cobalt metal (Co), (0001)-oriented film, ~15 Å thick, outermost Co replaced by Cu | hybrid DFT (HSE06) | total magnetic moment per atom: 1.8 μB/atom
SnPbGe3Si in Cm | DFT (LDA) | electronic DOS in a window of about ±0.4 eV centered on the Fermi energy: 0.103 states/eV per atom